{"formula": "Zn3SiO5", "sg": "P4/nmm, tetragonal", "case": "biaxially strained by +1% in the (001) plane", "xc": "PBE", "remark": "doubtful", "harmonic mean of the directional hole effective masses [mₑ]": 1.490}
{"formula": "NiPdCoFe", "sg": "Pmmm, orthorhombic", "case": "biaxially strained by -1.5% in the (100) plane", "xc": "EAM (force field)", "cell volume per atom [A^3/atom]": 12.2}